Crystal; Case; Theory; Remark; Length of the shortest bond from fluorine to surface indium [Å]; d_max(F–In_surf) [Å]; Height relative to the topmost heavy atom of the surface before adsorption [Å]
hydroxylated (111)-oriented slab of bixbyite In2O3 with 3.4 bridged OH groups per nm²; F atom (bonded to 3 In of the surface) of reacted MoF6 (split into F5MoO (with O from the slab, on In) and F (on In)), 0.56 nm⁻² coverage; r2SCAN+rVV10; other products may be lower; 2.18; 2.28; -1.2